Crystal, System, Method, Remark, Arrhenius Ea for molecular desorption at 250 °C [eV], log10 of the rate coefficient for molecular desorption in s⁻¹ at 150 °C, log10 of the rate coefficient for molecular desorption in s⁻¹ at 250 °C, log10 of the rate coefficient for molecular desorption in s⁻¹ at 350 °C, log10 of the rate coefficient for molecular desorption in s⁻¹ at 450 °C
amorphous SiO2 surface with an OH density of 4.1 nm⁻², "(1,3-cyclohexadiene)(p-cymene)ruthenium adsorbed, 1.45 nm² of surface per supercell", transition-state theory on HSE06-D3(BJ)//r2SCAN+rVV10, not checked against measurements; one patch of a glass that a learned potential made; the slab has a lower form, 1.23, 4.3, 7.1, 9.0, 10.4